## (110)/(114)[1-10] asymmetric tilt CSL boundary (Σ = 3) in B1-phase MgO
r²SCAN results
remark: not checked against measurements
grain boundary formation energy: 2.082 J/m²
grain-boundary free volume per unit area: 0.46 Å

## Σ3 (22-1)/(001) [1-10] asymmetric tilt GB in bcc Mo
r²SCAN results
remark: this method missed its lab check
grain boundary formation energy: 1.408 J/m²
grain-boundary free volume per unit area: 0.16 Å

## twin boundary on (211) in MnP-type NiSi
RPBE results
remark: not checked against measurements
grain boundary formation energy: 0.580 J/m²

## Σ5(110)/(7-10)[001] asymmetric tilt GB in fcc Al
RPBE results
remark: the same calculation in r2SCAN missed its lab check
grain boundary formation energy: 0.526 J/m²

## Σ9 (11 11 -1)/(-1-11) [1-10] asymmetric tilt boundary in an fcc rhodium bicrystal
r²SCAN results
remark: this method missed its lab check
GBE: 1.309 J/m²
interface excess volume per area: 0.29 Å

## (21-34) twin GB in MoP (WC prototype)
r²SCAN results
remark: not checked against measurements
GBE: 1.848 J/m²
interface excess volume per area: 0.31 Å

## bcc Nb symmetric tilt GB (Σ57, rotation axis [1-10], GB plane (558))
RPBE results
remark: the same calculation in r2SCAN missed its lab check; may depend on the cell's size
grain boundary formation energy: 0.783 J/m²

## the Σ11 (110)/(-7 -7 12)[1-10] asymmetric tilt grain boundary in bcc W
RPBE results
remark: the same calculation in r2SCAN missed its lab check
grain boundary formation energy: 2.481 J/m²

## Σ9 (221)[1-10] symmetric tilt grain boundary in rock-salt TaC
PBEsol results
remark: not checked against measurements
grain boundary formation energy: 2.423 J/m²

## Σ7 (321)[-111] symmetric tilt grain boundary in bcc Fe
PBEsol results
remark: the same calculation in r2SCAN missed its lab check; the boundary has opposed moments
grain boundary formation energy: 1.723 J/m²

## Σ31 (7-32)[11-2] symmetric tilt grain boundary in CsCl-type NiAl
RPBE results
remark: not checked against measurements; a lower structure may exist
grain boundary formation energy: 1.055 J/m²

## the asymmetric 47° grain boundary (-3 7 -6)/(-3 1 -6) in C11b MoSi2
r²SCAN results
remark: not checked against measurements; a lower structure may exist
GBE: 2.25 J/m²

## Σ7 (111) twist grain boundary in rock-salt TiN
RPBE results
remark: not checked against measurements
grain boundary formation energy: 1.507 J/m²

## Σ51 (117)[1-10] symmetric tilt grain boundary in diamond-cubic C
r²SCAN results
remark: not checked against measurements; a lower structure may exist
grain boundary formation energy: 3.636 J/m²
grain-boundary free volume per unit area: 0.28 Å

## Σ37 (743)[-111] symmetric tilt grain boundary in bcc Ta
PBEsol results
remark: the same calculation in r2SCAN missed its lab check; may depend on the cell's size
grain boundary formation energy: 0.898 J/m²

## the asymmetric 41.0° grain boundary (1 -11 7)/(3 -3 1) (Σ57) in fcc Cu
RPBE results
remark: not checked against measurements; a lower structure may exist
GBE: 0.8 J/m²

## Σ7 (21-30)[0001] symmetric tilt grain boundary in hcp Ru
PBEsol results
remark: the same calculation in r2SCAN missed its lab check
grain boundary formation energy: 1.959 J/m²

## the asymmetric 38.2° tilt grain boundary about [111], (0 1 -1)/(-5 8 -3) in fcc Ir
RPBE results
remark: not checked against measurements
GBE: 1.66 J/m²

## Σ = 33 (714)[11-2] symmetrical tilt GB in CsCl-type RuAl
PBEsol results
remark: not checked against measurements
grain boundary formation energy: 1.764 J/m²

## WC-type WC (50-52) twin boundary
RPBE results
remark: not checked against measurements
grain boundary formation energy: 3.276 J/m²

## Σ5 (210)[001] symmetric tilt grain boundary in diamond-cubic Si
RPA results
remark: not checked against measurements; a coarse k-mesh
grain boundary formation energy: 0.448 J/m²

## the Σ27 (115)[1-10] symmetric tilt grain boundary in fluorite NiSi2
PBEsol results
remark: not checked against measurements
grain boundary formation energy: 0.686 J/m²

## symmetric Σ17(334)[1-10] tilt boundary in face-centered cubic gold
r²SCAN results
remark: this method missed its lab check; a lower structure may exist; may depend on the cell's size
GBE: 0.255 J/m²
interface excess volume per area: 0.27 Å

## (44-5)/(-2-27)[1-10] Σ3 asymmetric tilt GB in CsCl-structured IrAl
PBEsol results
remark: not checked against measurements
grain boundary formation energy: 0.817 J/m²

## the asymmetric 48.9° grain boundary (1 -4 0)/(-10 -2 7) (Σ51) in fluorite CoSi2
r²SCAN results
remark: not checked against measurements
GBE: 1.48 J/m²

## twin boundary on (22-43) in WC-type TaN
RPBE results
remark: not checked against measurements
grain boundary formation energy: 2.839 J/m²

## asymmetric 71° grain boundary (0 0 1)/(-2 0 1) in δ-Ni2Si
PBEsol results
remark: not checked against measurements
GBE: 0.42 J/m²

## the asymmetric 90° grain boundary (-7 -4 5)/(1 -2 1) in θ-CuAl2
PBEsol results
remark: not checked against measurements
GBE: 0.46 J/m²

## symmetric [1-10] tilt grain boundary on the (332) plane in beta-tin
r²SCAN results
remark: this method missed its lab check; r2SCAN puts another bulk phase lower; sensitive to the k-points
grain boundary formation energy: 0.173 J/m²
grain-boundary free volume per unit area: 0.29 Å

## 61° asymmetrical (2 4 -3)//(-1 -5 3) grain boundary in TiSi2 (C54), with a the shortest axis and c the longest
r²SCAN results
remark: not checked against measurements
GBE: 1.41 J/m²

## (441)/(225)[1-10] Σ3 asymmetric tilt GB in CsCl-structured RhAl
PBEsol results
remark: not checked against measurements
grain boundary formation energy: 1.545 J/m²